α-cristobalite SiO2(101) with 4.9 single silanols per nm², band of the O-H stretch of weakly hydrogen-bonded OH bonded to Si (the lower in wavenumber of 2 such; one mode per cell) at the reacting site before the step In-O-H* + HfCl4 → In-O-HfCl3* + HCl (earlier: InMe3 binds at O-H and loses Me as CH4, then H2O replaces the grafted group's Me with OH, releasing CH4 (twice)), 1.6 nm² cell | r2SCAN+rVV10 | average length of the bonds undergoing the stretching vibration: 0.967 angstrom | Cartesian spring constant between the bonded atoms along the internuclear axis: 47.5 eV/Å² | d_HB(H···O): 2.38 angstrom